Computed values

* BiAl(BO3)2 (space group R-3): PBEsol, harmonic lowest optical phonon at Γ (negative if imaginary) by PBEsol 120 cm⁻¹, highest phonon at Γ without the LO shift by PBEsol 1249 cm⁻¹, lowest phonon among the waves that double the cell (negative if imaginary) by PBEsol 58 cm⁻¹, most imaginary phonon (negative, or 0 if there is none) by PBEsol 0 cm⁻¹, top of the phonon spectrum by PBEsol 1363 cm⁻¹, mean phonon frequency by PBEsol 525 cm⁻¹
* KCuSe (space group P63/mmc), element: Cu: PBEsol, harmonic lowest optical phonon at Γ (negative if imaginary) by PBEsol 49 cm⁻¹, highest phonon at Γ without the LO shift by PBEsol 201 cm⁻¹, lowest phonon among the waves that double the cell (negative if imaginary) by PBEsol 33 cm⁻¹, most imaginary phonon (negative, or 0 if there is none) by PBEsol 0 cm⁻¹, top of the phonon spectrum by PBEsol 229 cm⁻¹, mean phonon frequency by PBEsol 127 cm⁻¹
* tetragonal BaXeF₈ (space group I4̄, no. 82): PBEsol, harmonic lowest optical phonon at Γ (negative if imaginary) by PBEsol 56 cm⁻¹, highest phonon at Γ without the LO shift by PBEsol 504 cm⁻¹, lowest phonon among the waves that double the cell (negative if imaginary) by PBEsol -14 cm⁻¹, most imaginary phonon (negative, or 0 if there is none) by PBEsol -14 cm⁻¹, top of the phonon spectrum by PBEsol 524 cm⁻¹
* AgTiF5 (space group Imm2): PBEsol, harmonic lowest optical phonon at Γ (negative if imaginary) by PBEsol -91 cm⁻¹, highest phonon at Γ without the LO shift by PBEsol 704 cm⁻¹, lowest phonon among the waves that double the cell (negative if imaginary) by PBEsol -81 cm⁻¹, most imaginary phonon (negative, or 0 if there is none) by PBEsol -91 cm⁻¹, top of the phonon spectrum by PBEsol 734 cm⁻¹
* WC-type vanadium mononitride: PBEsol, harmonic lowest optical phonon at Γ (negative if imaginary) by PBEsol 577 cm⁻¹, highest phonon at Γ without the LO shift by PBEsol 610 cm⁻¹, lowest phonon among the waves that double the cell (negative if imaginary) by PBEsol 298 cm⁻¹, most imaginary phonon (negative, or 0 if there is none) by PBEsol 0 cm⁻¹, top of the phonon spectrum by PBEsol 689 cm⁻¹, mean phonon frequency by PBEsol 483 cm⁻¹
* monoclinic TlAlF₄ (thallium tetrafluoroaluminate) (space group C2/c, no. 15): PBEsol, harmonic lowest optical phonon at Γ (negative if imaginary) by PBEsol 22 cm⁻¹, highest phonon at Γ without the LO shift by PBEsol 639 cm⁻¹, lowest phonon among the waves that double the cell (negative if imaginary) by PBEsol 7 cm⁻¹, most imaginary phonon (negative, or 0 if there is none) by PBEsol 0 cm⁻¹, top of the phonon spectrum by PBEsol 746 cm⁻¹, mean phonon frequency by PBEsol 282 cm⁻¹
* trigonal Sr₂N (strontium subnitride) (space group P3̄m1, no. 164): PBEsol, harmonic lowest optical phonon at Γ (negative if imaginary) by PBEsol 101 cm⁻¹, highest phonon at Γ without the LO shift by PBEsol 359 cm⁻¹, lowest phonon among the waves that double the cell (negative if imaginary) by PBEsol 9 cm⁻¹, most imaginary phonon (negative, or 0 if there is none) by PBEsol 0 cm⁻¹, top of the phonon spectrum by PBEsol 404 cm⁻¹, mean phonon frequency by PBEsol 178 cm⁻¹
* tetragonal Tl₂ZnSnSe₄ (space group I4̄2m, no. 121): PBEsol, harmonic lowest optical phonon at Γ (negative if imaginary) by PBEsol 21 cm⁻¹, highest phonon at Γ without the LO shift by PBEsol 243 cm⁻¹, lowest phonon among the waves that double the cell (negative if imaginary) by PBEsol 14 cm⁻¹, most imaginary phonon (negative, or 0 if there is none) by PBEsol 0 cm⁻¹, top of the phonon spectrum by PBEsol 243 cm⁻¹, mean phonon frequency by PBEsol 104 cm⁻¹
* orthorhombic KNaSO₄ (space group Ama2, no. 40): PBEsol, harmonic lowest optical phonon at Γ (negative if imaginary) by PBEsol -68 cm⁻¹, highest phonon at Γ without the LO shift by PBEsol 1124 cm⁻¹, lowest phonon among the waves that double the cell (negative if imaginary) by PBEsol -79 cm⁻¹, most imaginary phonon (negative, or 0 if there is none) by PBEsol -79 cm⁻¹, top of the phonon spectrum by PBEsol 1151 cm⁻¹
* monoclinic Cs₂BaI₄ (space group Cc, no. 9): PBEsol, harmonic lowest optical phonon at Γ (negative if imaginary) by PBEsol 20 cm⁻¹, highest phonon at Γ without the LO shift by PBEsol 96 cm⁻¹, lowest phonon among the waves that double the cell (negative if imaginary) by PBEsol 12 cm⁻¹, most imaginary phonon (negative, or 0 if there is none) by PBEsol 0 cm⁻¹, top of the phonon spectrum by PBEsol 114 cm⁻¹, mean phonon frequency by PBEsol 58 cm⁻¹
* trigonal Ba₂SrSb₂ (space group P3m1, no. 156): PBEsol, harmonic lowest optical phonon at Γ (negative if imaginary) by PBEsol 64 cm⁻¹, highest phonon at Γ without the LO shift by PBEsol 120 cm⁻¹, lowest phonon among the waves that double the cell (negative if imaginary) by PBEsol 32 cm⁻¹, most imaginary phonon (negative, or 0 if there is none) by PBEsol 0 cm⁻¹, top of the phonon spectrum by PBEsol 124 cm⁻¹, mean phonon frequency by PBEsol 81 cm⁻¹
* Cs3Al2F9 (space group R3m): PBEsol, harmonic lowest optical phonon at Γ (negative if imaginary) by PBEsol 51 cm⁻¹, highest phonon at Γ without the LO shift by PBEsol 671 cm⁻¹, lowest phonon among the waves that double the cell (negative if imaginary) by PBEsol 30 cm⁻¹, most imaginary phonon (negative, or 0 if there is none) by PBEsol 0 cm⁻¹, top of the phonon spectrum by PBEsol 696 cm⁻¹, mean phonon frequency by PBEsol 260 cm⁻¹
* monoclinic La(CN₂)I (space group P2₁/m, no. 11): PBEsol, harmonic lowest optical phonon at Γ (negative if imaginary) by PBEsol 42 cm⁻¹, highest phonon at Γ without the LO shift by PBEsol 2129 cm⁻¹, lowest phonon among the waves that double the cell (negative if imaginary) by PBEsol 15 cm⁻¹, most imaginary phonon (negative, or 0 if there is none) by PBEsol 0 cm⁻¹, top of the phonon spectrum by PBEsol 2192 cm⁻¹, mean phonon frequency by PBEsol 425 cm⁻¹
* LuAcS3 (space group Cmcm): PBEsol, harmonic lowest optical phonon at Γ (negative if imaginary) by PBEsol 54 cm⁻¹, highest phonon at Γ without the LO shift by PBEsol 353 cm⁻¹, lowest phonon among the waves that double the cell (negative if imaginary) by PBEsol 37 cm⁻¹, most imaginary phonon (negative, or 0 if there is none) by PBEsol 0 cm⁻¹, top of the phonon spectrum by PBEsol 353 cm⁻¹, mean phonon frequency by PBEsol 171 cm⁻¹
* hexagonal KTl (space group P6̄2m, no. 189): PBEsol, harmonic lowest optical phonon at Γ (negative if imaginary) by PBEsol 18 cm⁻¹, highest phonon at Γ without the LO shift by PBEsol 112 cm⁻¹, lowest phonon among the waves that double the cell (negative if imaginary) by PBEsol 11 cm⁻¹, most imaginary phonon (negative, or 0 if there is none) by PBEsol 0 cm⁻¹, top of the phonon spectrum by PBEsol 113 cm⁻¹, mean phonon frequency by PBEsol 62 cm⁻¹
* tetragonal Tl₂Cu₂HfTe₄ (space group P4₂/mcm, no. 132), element: Tl: PBEsol, harmonic lowest optical phonon at Γ (negative if imaginary) by PBEsol 19 cm⁻¹, highest phonon at Γ without the LO shift by PBEsol 205 cm⁻¹, lowest phonon among the waves that double the cell (negative if imaginary) by PBEsol 11 cm⁻¹, most imaginary phonon (negative, or 0 if there is none) by PBEsol 0 cm⁻¹, top of the phonon spectrum by PBEsol 205 cm⁻¹, mean phonon frequency by PBEsol 94 cm⁻¹
* orthorhombic LiAgB₂S₅ (space group C222₁, no. 20), element: Li: PBEsol, harmonic lowest optical phonon at Γ (negative if imaginary) by PBEsol 37 cm⁻¹, highest phonon at Γ without the LO shift by PBEsol 959 cm⁻¹, lowest phonon among the waves that double the cell (negative if imaginary) by PBEsol 22 cm⁻¹, most imaginary phonon (negative, or 0 if there is none) by PBEsol 0 cm⁻¹, top of the phonon spectrum by PBEsol 965 cm⁻¹, mean phonon frequency by PBEsol 319 cm⁻¹
* cubic PaB₁₂ (space group Fm3̄m, no. 225): PBEsol, harmonic lowest optical phonon at Γ (negative if imaginary) by PBEsol 254 cm⁻¹, highest phonon at Γ without the LO shift by PBEsol 1035 cm⁻¹, lowest phonon among the waves that double the cell (negative if imaginary) by PBEsol 141 cm⁻¹, most imaginary phonon (negative, or 0 if there is none) by PBEsol 0 cm⁻¹, top of the phonon spectrum by PBEsol 1035 cm⁻¹, mean phonon frequency by PBEsol 620 cm⁻¹
* orthorhombic BiOF (bismuth oxide fluoride) (space group Cccm, no. 66): PBEsol, harmonic lowest optical phonon at Γ (negative if imaginary) by PBEsol -70 cm⁻¹, highest phonon at Γ without the LO shift by PBEsol 753 cm⁻¹, lowest phonon among the waves that double the cell (negative if imaginary) by PBEsol -68 cm⁻¹, most imaginary phonon (negative, or 0 if there is none) by PBEsol -70 cm⁻¹, top of the phonon spectrum by PBEsol 762 cm⁻¹
* cubic Pd₄Au₃Hg (space group Im3̄m, no. 229): PBEsol, harmonic lowest optical phonon at Γ (negative if imaginary) by PBEsol 23 cm⁻¹, highest phonon at Γ without the LO shift by PBEsol 188 cm⁻¹, lowest phonon among the waves that double the cell (negative if imaginary) by PBEsol 11 cm⁻¹, most imaginary phonon (negative, or 0 if there is none) by PBEsol 0 cm⁻¹, top of the phonon spectrum by PBEsol 188 cm⁻¹, mean phonon frequency by PBEsol 118 cm⁻¹
* rocksalt lanthanum monotelluride (space group Fm3̄m, no. 225): PBEsol, harmonic lowest optical phonon at Γ (negative if imaginary) by PBEsol 156 cm⁻¹, highest phonon at Γ without the LO shift by PBEsol 156 cm⁻¹, lowest phonon among the waves that double the cell (negative if imaginary) by PBEsol 46 cm⁻¹, most imaginary phonon (negative, or 0 if there is none) by PBEsol 0 cm⁻¹, top of the phonon spectrum by PBEsol 156 cm⁻¹, mean phonon frequency by PBEsol 102 cm⁻¹
* monoclinic CaNb₂N₄ (space group P2/c, no. 13), element: N: PBEsol, harmonic lowest optical phonon at Γ (negative if imaginary) by PBEsol 40 cm⁻¹, highest phonon at Γ without the LO shift by PBEsol 747 cm⁻¹, lowest phonon among the waves that double the cell (negative if imaginary) by PBEsol -49 cm⁻¹, most imaginary phonon (negative, or 0 if there is none) by PBEsol -49 cm⁻¹, top of the phonon spectrum by PBEsol 768 cm⁻¹
* monoclinic Ra₂AcNbO₆ (space group C2/m, no. 12): PBEsol, harmonic lowest optical phonon at Γ (negative if imaginary) by PBEsol 56 cm⁻¹, highest phonon at Γ without the LO shift by PBEsol 741 cm⁻¹, lowest phonon among the waves that double the cell (negative if imaginary) by PBEsol 19 cm⁻¹, most imaginary phonon (negative, or 0 if there is none) by PBEsol 0 cm⁻¹, top of the phonon spectrum by PBEsol 743 cm⁻¹, mean phonon frequency by PBEsol 242 cm⁻¹
* trigonal Cs₂ThF₆ (space group P3̄m1, no. 164): PBEsol, harmonic lowest optical phonon at Γ (negative if imaginary) by PBEsol -41 cm⁻¹, highest phonon at Γ without the LO shift by PBEsol 513 cm⁻¹, lowest phonon among the waves that double the cell (negative if imaginary) by PBEsol 11 cm⁻¹, most imaginary phonon (negative, or 0 if there is none) by PBEsol -41 cm⁻¹, top of the phonon spectrum by PBEsol 514 cm⁻¹
* cubic Ba₂LaBiO₆ (space group Fm3̄m, no. 225): PBEsol, harmonic lowest optical phonon at Γ (negative if imaginary) by PBEsol -149 cm⁻¹, highest phonon at Γ without the LO shift by PBEsol 686 cm⁻¹, lowest phonon among the waves that double the cell (negative if imaginary) by PBEsol -133 cm⁻¹, most imaginary phonon (negative, or 0 if there is none) by PBEsol -149 cm⁻¹, top of the phonon spectrum by PBEsol 691 cm⁻¹, frequency of the octahedra's tilt (negative if imaginary) by PBEsol -149 cm⁻¹
* delafossite CuRhO₂ (space group R3̄m, no. 166): PBEsol, harmonic lowest optical phonon at Γ (negative if imaginary) by PBEsol 138 cm⁻¹, highest phonon at Γ without the LO shift by PBEsol 686 cm⁻¹, lowest phonon among the waves that double the cell (negative if imaginary) by PBEsol 43 cm⁻¹, most imaginary phonon (negative, or 0 if there is none) by PBEsol 0 cm⁻¹, top of the phonon spectrum by PBEsol 704 cm⁻¹, mean phonon frequency by PBEsol 370 cm⁻¹
* perovskite LiNiH₃: PBEsol, harmonic lowest optical phonon at Γ (negative if imaginary) by PBEsol 235 cm⁻¹, highest phonon at Γ without the LO shift by PBEsol 1769 cm⁻¹, lowest phonon among the waves that double the cell (negative if imaginary) by PBEsol 130 cm⁻¹, most imaginary phonon (negative, or 0 if there is none) by PBEsol 0 cm⁻¹, top of the phonon spectrum by PBEsol 1863 cm⁻¹, mean phonon frequency by PBEsol 676 cm⁻¹
* cubic Cs₂TlBiF₆ (space group Fm3̄m, no. 225): PBEsol, harmonic lowest optical phonon at Γ (negative if imaginary) by PBEsol -75 cm⁻¹, highest phonon at Γ without the LO shift by PBEsol 446 cm⁻¹, lowest phonon among the waves that double the cell (negative if imaginary) by PBEsol -74 cm⁻¹, most imaginary phonon (negative, or 0 if there is none) by PBEsol -75 cm⁻¹, top of the phonon spectrum by PBEsol 446 cm⁻¹, frequency of the octahedra's tilt (negative if imaginary) by PBEsol -75 cm⁻¹
* rhombohedral TmAgTe₂ (space group R3̄m, no. 166), element: Ag: PBEsol, harmonic lowest optical phonon at Γ (negative if imaginary) by PBEsol 49 cm⁻¹, highest phonon at Γ without the LO shift by PBEsol 131 cm⁻¹, lowest phonon among the waves that double the cell (negative if imaginary) by PBEsol -40 cm⁻¹, most imaginary phonon (negative, or 0 if there is none) by PBEsol -40 cm⁻¹, top of the phonon spectrum by PBEsol 153 cm⁻¹
* tetragonal LiCd₂AlS₄ (space group I4̄2m, no. 121): PBEsol, harmonic lowest optical phonon at Γ (negative if imaginary) by PBEsol 65 cm⁻¹, highest phonon at Γ without the LO shift by PBEsol 430 cm⁻¹, lowest phonon among the waves that double the cell (negative if imaginary) by PBEsol 44 cm⁻¹, most imaginary phonon (negative, or 0 if there is none) by PBEsol 0 cm⁻¹, top of the phonon spectrum by PBEsol 461 cm⁻¹, mean phonon frequency by PBEsol 227 cm⁻¹
* ScNi2H6 (space group P6/mmm): PBEsol, harmonic lowest optical phonon at Γ (negative if imaginary) by PBEsol 131 cm⁻¹, highest phonon at Γ without the LO shift by PBEsol 1486 cm⁻¹, lowest phonon among the waves that double the cell (negative if imaginary) by PBEsol 76 cm⁻¹, most imaginary phonon (negative, or 0 if there is none) by PBEsol 0 cm⁻¹, top of the phonon spectrum by PBEsol 1508 cm⁻¹, mean phonon frequency by PBEsol 808 cm⁻¹
* hexagonal SrAgAs (space group P6₃/mmc, no. 194), element: Sr: PBEsol, harmonic lowest optical phonon at Γ (negative if imaginary) by PBEsol 51 cm⁻¹, highest phonon at Γ without the LO shift by PBEsol 184 cm⁻¹, lowest phonon among the waves that double the cell (negative if imaginary) by PBEsol 42 cm⁻¹, most imaginary phonon (negative, or 0 if there is none) by PBEsol 0 cm⁻¹, top of the phonon spectrum by PBEsol 211 cm⁻¹, mean phonon frequency by PBEsol 113 cm⁻¹